SrAg2SnS4 in I222, -0.8% uniaxial strain along [010]
functional: hybrid DFT (HSE06)
theoretical smallest direct gap: 2.016 eV

ZnSrO2 in R-3m
functional: r²SCAN+D3(BJ)
hole mass (harmonic mean over directions): 1.410 m_e

GeGa2S4 in C2/m
functional: DFT (r2SCAN)
formation energy: -0.49 eV per atom

CoFeRu4Sc6 in P4/mmm
functional: DFT (LDA)
density of states within about 0.4 eV of the Fermi level: 0.889 states/eV per atom
spin polarisation near the Fermi level: -21.29 %
largest spin moment on one atom: 1.336 μB

RuCo3Y2Ge4 in P-4m2
functional: MS0
spin polarisation near the Fermi level: 11.12 %
largest spin moment on one atom: 0.746 μB

Mg2CuAlTe4 in I-42m
functional: PET-OMat-S (machine-learned potential)
shear modulus (Hill average): 16.93 GPa
Young's modulus (Hill average): 44.58 GPa
elastic constant C11: 54.49 GPa
elastic constant C12: 31.67 GPa
elastic constant C13: 33.92 GPa
elastic constant C33: 57.17 GPa

Cu2MnHfS4 in Fmm2
functional: PBEsol+U
remark: doubtful
hole mass (harmonic mean over directions): 1.224 m_e

ZnAu2PdY4 in R-3m
functional: PET-OMat-S (machine-learned potential)
volume: 22.9 Å³ per atom

C9H11NO3 in P1
functional: TASK
theoretical band gap: 4.35 eV

Cu2MoZr5 in I4/mmm
functional: MACE-MPA-0 (machine-learned potential)
lowest optical phonon at the zone centre (negative if imaginary): 34.87 cm⁻¹

Ir3Ca5S12 in P-62m, uniaxial strain ε = +1.6% along [1-100]
functional: MACE-MPA-0 (machine-learned potential)
volume: 20.9 Å³ per atom

Al5As3Se3 in Pmm2
functional: SCAN+rVV10
remark: doubtful
mean electron effective mass: 0.34 electron masses

Au2Ag2Ga in P4/mbm, -3% uniaxial strain along [110], other dimensions held
functional: DFT-PBEsol
density of states within about 0.2 eV of the Fermi level: 0.319 states/eV per atom
uniaxial stress, positive in tension: -5.759 GPa

FeLaBaAsO6 in Cm
functional: SevenNet-0 (machine-learned potential)
remark: without LO-TO splitting
highest zone-center phonon frequency: 589 cm⁻¹

Zn4Au5Hf in P4/mmm
functional: MACE-MPA-0 (machine-learned potential)
volume: 16.8 Å³ per atom

Fe5PtCo in R3m
functional: MACE-MPA-0 (machine-learned potential)
volume: 12.7 Å³ per atom

SnPd3 in Fm-3m, same cell size and shape as Li3Sn
functional: TM
density of states within about 0.2 eV of the Fermi level: 0.450 states/eV per atom
mean Fermi velocity: 7.895 10⁵ m/s

SbCl5 in P63/mmc
functional: rev-vdW-DF2
theoretical smallest direct gap: 1.249 eV

BiCu2SbS2Cl4 in Amm2
functional: rev-vdW-DF2
onset of strong absorption (10 per μm): 1.579 eV
reflectance at 589 nm: 32.98 %
refractive index at 589 nm: 3.395
extinction coefficient at 589 nm: 0.973
refractive index at 193 nm: 1.393
extinction coefficient at 193 nm: 1.600

CdZn5SSe5 in P3m1
functional: DFT-PBEsol
lattice constant a: 3.996 Å
lattice constant c: 19.72 Å
density: 5.274 g/cm³
mean distance to the nearest neighbour: 2.426 Å

GaIn2Sb3 in C2/c
functional: DFT-PBEsol
volume: 26.0 Å³ per atom

cubic perovskite NbKO3, external pressure of 4 GPa
functional: WC
remark: doubtful
hole mass (harmonic mean over directions): 1.438 m_e

PtNi in P2/m, uniaxial strain ε = +1% along [001]
functional: vdW-DF2
net magnetic moment: 0.45 μB per atom
experiment: unstrained PtNi (disordered, Fm-3m): saturation moment per atom = 0.25 μB (disordered, vibrating sample magnetometer)

Y2GeCl2 in R-3m
functional: DFT (LDA)
volume: 24.3 Å³ per atom